the reaction 2 Ni(tmeda)Cl2(g) + 4 Si2Cl6(g) → Ni2Si(s) + 2 tmeda(g) + 7 SiCl4(g) (tmeda: tetramethylethylenediamine) was studied in optB88-vdW//rev-vdW-DF2 (remark: this method missed its lab check, putting depositions too far uphill), where its reaction energy (electronic) equals -3.07 eV, its Gibbs free energy change at 200 °C for gaseous reactants and products each at 1 bar equals -5.35 eV, its Gibbs free energy change at 300 °C for gaseous reactants and products each at 1 bar equals -5.75 eV and its Gibbs free energy change at 400 °C for gaseous reactants and products each at 1 bar equals -6.14 eV.
Within CCSD(T)//PBE0-D3(BJ), the gas-phase reaction Sc(vinyl)3 → ScH(vinyl)2 + C2H2 (remark: not checked against measurements) is found to have a reaction enthalpy at 298 K of 195.4 kJ/mol.